crystal & symmetry & theory & result & experiment \\
\hline
monoclinic platinum rhenium fluoride (PtReF$_{6}$) & C2/m, No. 12 & DFT-r2SCAN & density 7.13 g/cm³; cohesive energy 4.07 eV/atom & - \\
monoclinic thallium lanthanum chloride (TlLa$_{2}$Cl$_{7}$) & C2/m, No. 12 & DFT-HSE06 & theoretical band gap 4.65 eV & - \\
monoclinic Li$_{2}$Ti$_{2}$WOF$_{14}$ & C2, No. 5 & r2SCAN+rVV10 & volume 12.0 Å³/atom & - \\
orthorhombic radium bismuth copper selenide (Ra$_{2}$BiCuSe$_{4}$) & Cmc2$_{1}$, No. 36 & r2SCAN+rVV10 & net moment 0.00 μB/atom & - \\
trigonal KScW$_{2}$O$_{8}$ (potassium scandium tungstate) & P$\bar{3}$m1, No. 164 & DFT-HSE06 & theoretical least direct gap 5.88 eV; density 4.47 g/cm³; energy above competing phases -13 meV/atom & - \\
TaGe2 & P6222 & DFT-PBE & theoretical band gap 0.00 eV & band gap 0 eV (C40, a metal, no gap) \\
cubic europium bismuth nitride (Eu$_{3}$BiN) & Pm$\bar{3}$m, No. 221 & DFT-r2SCAN & largest atomic moment 6.67 μB; magnetisation 1.89 T; size of the spin polarisation at Fermi level 97 %; lead of parallel spins over the best other order 44 meV per magnetic atom & - \\
orthorhombic rubidium gallium molybdenum iodide (RbGaMoI$_{7}$) & Cmc2$_{1}$, No. 36 & r2SCAN+rVV10 & density 4.81 g/cm³; energy above competing phases 17 meV/atom; cohesive energy 2.73 eV/atom & - \\
hexagonal gadolinium cobalt telluride (Gd$_{6}$CoTe$_{2}$) & P$\bar{6}$2m, No. 189 & DFT-PBE & density 8.47 g/cm³; energy above competing phases 14 meV/atom; cohesive energy 4.24 eV/atom; states at Fermi level 1.21 per eV per atom & - \\
K3ZnPH2 & R3m & DFT-r2SCAN & density 2.17 g/cm³; energy above competing phases 12 meV/atom; cohesive energy 2.14 eV/atom & - \\
tetragonal lanthanum nickel zinc germanide (LaNiZn$_{4}$Ge$_{2}$) & P4/mmm, No. 123 & DFT-r2SCAN & bulk modulus 89 GPa & - \\
marcasite-type ruthenium ditelluride & - & DFT-HSE06 & theoretical least direct gap 1.71 eV & - \\